First-principles data

Crystal & Case & Theory & Remark & Surface work function at 9.3 adsorbates/nm² [eV] & Mean Bader charge per adsorbate at 9.3 per nm² [e] \\
\hline
adlayer of atomic Mo on Mo/N-terminated β-Mo2N(001) & surface cell area 1.08 nm² & rev-vdW-DF2 & the surface itself rearranges; at best metastable in rev-vdW-DF2; lies above a mixture of thinner and denser layers in rev-vdW-DF2 & 4.57 & 0.13 \\